DFT results

1. O8Ru2TaV in No. 35: SevenNet-0 (machine-learned potential) shear modulus (Hill average) 61.33 GPa, Young's modulus (Hill average) 167.5 GPa, Poisson's ratio (Hill average) 0.365, longitudinal speed of sound in a polycrystal 6.439 km/s, transverse speed of sound in a polycrystal 2.965 km/s, elastic Debye temperature 445.2 K
2. rock-salt InSe in Fm-3m: revTPSS (remark: doubtful: it includes the strain energy of another functional's geometry) formation energy -0.42 eV per atom; vs experimental value: InSe (phase not stated): formation enthalpy -28 kcal/mol, or -0.607 eV/atom (298 K)